Computed values

DFT-r2SCAN run on La₂AuCu (Pmn2₁), (110) facet, t_film = 7.9 Å finished: work function φ = 2.90 eV
HSEsol run on CaTlSbCl₆ (P312), (112̄0) facet, t_film = 10.5 Å finished: IP = 7.28 eV
LAK run on orthorhombic perovskite YGaO₃, hafnium-on-yttrium substitution (HfY), 25% Hf doping finished: calculated largest eigenvalue gap in the neighborhood of the Fermi level = 4.501 eV, calculated gap between the highest occupied and lowest unoccupied levels = 0.000 eV
TM run on NiAgAl₂ (P4/mmm), (110) facet, t_film = 6.1 Å (remark: doubtful: it includes the strain energy of another functional's geometry) finished: surface formation energy = 1.59 J/m²
MEAM (force field) run on Ca₄Mg (P4̄2₁c), (110) facet, t_film = 19.9 Å finished: surface formation energy = 0.41 J/m²
PET-MAD-S 1.6 (machine-learned potential) run on Ta3Nb2N5 (P-6m2) finished: bulk modulus B0 = 275 GPa
DFT-r2SCAN run on V3Cr3Pd2 (R32) (remark: doubtful) finished: E_f = -0.03 eV atom⁻¹
DFT-HSE06 run on Y2LuScO6 (P21/c), (010) surface, 10.9 Å film finished: calculated band gap Eg = 4.66 eV
HISS run on ZnC (P6₃/mmc), gallium-on-zinc substitution (GaZn), 25% Ga doping finished: DOS within ~0.4 eV of EF = 0.141 states/eV per atom
DFT (LDA) run on Rb₂NiS₂, film, in (010) orientation,, approximately 11 Å thick, indexed in the unit cell of the ordered structure finished: calculated band gap Eg = 0.00 eV
DFT-PBEsol run on Pd₆InBi₂ (P6̄2m) finished: E_f = -0.32 eV atom⁻¹
DFT-r2SCAN run on Co (Fm-3m) finished: length of lattice vector a = 3.511 angstrom, ρ_calc = 9.043 g/cm3, average nearest-neighbor distance = 2.483 angstrom, average nearest-neighbor distance around Co (CN = 12) = 2.483 angstrom; vs expt.: a = 3.554 Å (fcc, powder, in Co-W compact annealed at 800 C, X-ray diffraction), density 8.8 g/cm³ (fcc, 298 K)